## amorphous indium gallium zinc oxide with an atomic ratio of In:Ga:Zn = 3:2:1, In atom (bonded to 4 O; to 5 O without the defect; 3.29 Å from the defect) at interstitial H (charge -1; as H on metal; nearest metals Zn at 1.7 Å, In at 2.0 Å, Ga at 3.0 Å, In at 3.3 Å and Zn at 3.4 Å)
DFT-r2SCAN results
remark: such values missed their lab check, which had only other elements; a learned potential made the glass; usually not the lowest form at this charge; includes a lasting rearrangement of the glass
¹¹⁵In quadrupole coupling C_Q (eQV_zz/h): 298 MHz
quadrupolar asymmetry parameter η$_Q$: 0.66